Calculated properties

crystal  space group  system  functional  (+2/+1) thermodynamic transition level above the valence band edge [eV]  (+2/+1) thermodynamic transition level below the conduction band edge [eV]
InGaZnO₄  P2/m, #10  Cr_Ga, with its cations ordered, net spin 1 μB at charge +2 and 2 μB at charge +1  HSE06 hybrid DFT  0.44  2.58